Simulation summary

monoclinic Zn₂Sn₂NAs₃ [C2, #5], germanium atom occupying an arsenic lattice site (site 1 of 2), 1-in-12 replacement / DFT (LDA) (remark: doubtful: the moment doesn't fit the electron count, so bands are partly filled on this k-mesh) / net spin magnetization integrated over the cell 0.859 μB / maximum atom-resolved spin moment 0.329 μB
rhombohedral ThOI₂ [R3m, #160], neutral iodine vacancy (site 2 of 2), supercell of 28 atoms / rVV10 (remark: doubtful) / net spin magnetization integrated over the cell 0.249 μB / maximum atom-resolved spin moment 0.029 μB
wolframite-type ScTaO₄ [P2/c, #13], hafnium atom occupying a tantalum lattice site, 25% Hf substitution / DFT-r2SCAN / net spin magnetization integrated over the cell 1 μB / maximum atom-resolved spin moment 0.157 μB
monoclinic TiSnPt₂S₈ [P2/m, #10], neutral tin antisite on the sulfur site (site 4 of 4), supercell of 24 atoms / DFT-PBEsol (remark: doubtful) / net spin magnetization integrated over the cell 0.000 μB
tetragonal InGa₂Al₃P₆ [P-4m2, #115], neutral native gallium interstitial, supercell of 24 atoms / EV93 (remark: doubtful) / net spin magnetization integrated over the cell 0.254 μB / maximum atom-resolved spin moment 0.040 μB
tetragonal KBC₄N₄ [I4₁/a, #88], neutral potassium vacancy, supercell of 40 atoms / DFT-PBEsol / net spin magnetization integrated over the cell 1 μB / maximum atom-resolved spin moment 0.030 μB
monoclinic ZrMo₂O₈ [C2/c, #15], vanadium atom occupying a molybdenum lattice site, 1-in-8 replacement / DFT-PBEsol (remark: doubtful: the cell isn't fully relaxed) / net spin magnetization integrated over the cell 1 μB / maximum atom-resolved spin moment 0.447 μB
Cu2ZnGeTe4 [I-4], Zr substituting for Zn, 1 in 4 / r2SCAN+rVV10 (remark: doubtful: the moment doesn't fit the electron count, so bands are partly filled on this k-mesh) / net spin magnetization integrated over the cell 0.518 μB / maximum atom-resolved spin moment 0.294 μB
monoclinic GaAl₃B₂P₆ [C2, #5], silicon atom occupying a phosphorus lattice site (next to 2 Al and 2 B), 1-in-18 replacement / TASK / net spin magnetization integrated over the cell 0.986 μB / maximum atom-resolved spin moment 0.184 μB
hexagonal Ta₃FeS₆ [P6₃22, #182], cobalt atom occupying an iron lattice site, 1-in-4 replacement / DFT-HSE06 (remark: doubtful) / net spin magnetization integrated over the cell 5.543 μB
orthorhombic RbC₂N₂I₃ [Pmmn, #59], neutral nitrogen vacancy, supercell of 32 atoms / DFT-r2SCAN / net spin magnetization integrated over the cell 1 μB
rhombohedral TiVO₃ [R3c, #161], manganese atom occupying a vanadium lattice site, 1-in-8 replacement / TASK / net spin magnetization integrated over the cell 2 μB / maximum atom-resolved spin moment 4.492 μB
orthorhombic La₃NbO₇ [C222₁, #20], tungsten atom occupying a niobium lattice site, 1-in-4 replacement / DFT-PBEsol / net spin magnetization integrated over the cell 0.998 μB / maximum atom-resolved spin moment 0.335 μB
CaCoS2O8 [C2/m], neutral H interstitial, 36-atom cell / r2SCAN+rVV10 / net spin magnetization integrated over the cell 8 μB / maximum atom-resolved spin moment 2.452 μB
willemite-II Si₃N₄, neutral silicon vacancy, supercell of 28 atoms / DFT-r2SCAN / net spin magnetization integrated over the cell 4 μB
tetragonal Cu₂InFeSe₄ [I-42m, #121], silver atom occupying a copper lattice site, 1-in-8 replacement / sX-LDA / net spin magnetization integrated over the cell 20 μB / maximum atom-resolved spin moment 4.361 μB
monoclinic GaAlBN₃ [P2₁, #4], germanium atom occupying a boron lattice site, 1-in-6 replacement / MS0 / net spin magnetization integrated over the cell 1 μB / maximum atom-resolved spin moment 0.145 μB
CrSeBr, sulfur atom occupying a selenium lattice site in a sheet, 1-in-12 replacement / DFT-PBEsol / net spin magnetization integrated over the cell 36 μB / maximum atom-resolved spin moment 2.897 μB
tetragonal HgCoC₄N₄Se₄ [I-4, #82], boron atom occupying a carbon lattice site, 25% B substitution / Hartree-Fock / net spin magnetization integrated over the cell 4 μB / maximum atom-resolved spin moment 3.547 μB
hexagonal Nb₄NiInC₂ [P-6m2, #187], iron atom occupying a nickel lattice site, 1-in-4 replacement / DFT-PBEsol (remark: doubtful) / net spin magnetization integrated over the cell 0.593 μB
Si2CN4 [Pc], Nb substituting for Si, 1 in 8 / optB86b-vdW / net spin magnetization integrated over the cell 0.999 μB / maximum atom-resolved spin moment 0.751 μB
orthorhombic Zn₃Ga₂Si₃N₈ [Cmm2, #35], aluminum atom occupying a zinc lattice site (4-fold site), 1-in-6 replacement / OFR2 (remark: doubtful) / net spin magnetization integrated over the cell 0.407 μB / maximum atom-resolved spin moment 0.032 μB
monoclinic Nb₂O₅ [C2/m, #12], cobalt atom occupying a niobium lattice site, 12.5% Co substitution / DFT-PBEsol / net spin magnetization integrated over the cell 4 μB / maximum atom-resolved spin moment 2.216 μB
scheelite ZrGeO₄, bismuth atom occupying a zirconium lattice site, 25% Bi substitution / TASK / net spin magnetization integrated over the cell 0.958 μB / maximum atom-resolved spin moment 0.200 μB
M-GdNbO₄, tin atom occupying a niobium lattice site, 1-in-4 replacement / DFT-PBEsol / net spin magnetization integrated over the cell 27 μB / maximum atom-resolved spin moment 6.852 μB
orthorhombic Al₇P₂As₅ [Imm2, #44], neutral arsenic vacancy (site 3 of 3), supercell of 28 atoms / rMS-RPBEl / net spin magnetization integrated over the cell 1.001 μB / maximum atom-resolved spin moment 0.067 μB
HfAsO4F [C2/m], neutral F vacancy, 28-atom cell / WC / net spin magnetization integrated over the cell 1 μB / maximum atom-resolved spin moment 0.320 μB
SnB2TiO6 [R-3], Bi substituting for Ti, 1 in 4 / r2SCAN+rVV10 / net spin magnetization integrated over the cell 1 μB / maximum atom-resolved spin moment 0.215 μB
triclinic AgBSe₂ [P1, #1], antimony atom occupying a selenium lattice site (site 2 of 4), 1-in-16 replacement / PBEsol+D3(BJ) / net spin magnetization integrated over the cell 1 μB
tetragonal GaAl₅As₆ [P-4m2, #115], germanium atom occupying a gallium lattice site, 1-in-4 replacement / DFT-HSE06 (remark: doubtful) / net spin magnetization integrated over the cell 0.500 μB / maximum atom-resolved spin moment 0.084 μB
triclinic MgSb₂P₂O₁₀ [P1, #1], carbon atom occupying a phosphorus lattice site (site 1 of 2), 1-in-6 replacement / r2SCAN+D3(BJ)-ATM / net spin magnetization integrated over the cell 1 μB / maximum atom-resolved spin moment 0.169 μB
tetragonal K₃OBr [P4/mbm, #127], neutral bromine vacancy, supercell of 30 atoms / r2SCAN+D4 / net spin magnetization integrated over the cell 1 μB / maximum atom-resolved spin moment 0.014 μB